amorphous InGaZnO4 (cooled at 270 K/ps), O atom (bonded to 1 In, 1 Ga and 2 Zn; 3.79 Å from the defect) at an O vacancy holding two H (charge 0; as two H on metals; the missing O was bonded to 2 In and 2 Zn; nearest metals Zn at 1.8 Å, Zn at 2.0 Å, In at 2.2 Å, Ga at 3.4 Å and Ga at 3.5 Å)
functional: HSE06 on r2SCAN geometries
remark: such values missed their lab check; a learned potential made the glass; includes a lasting rearrangement of the glass
C_Q (e²qQ/h) of ¹⁷O: 1.13 MHz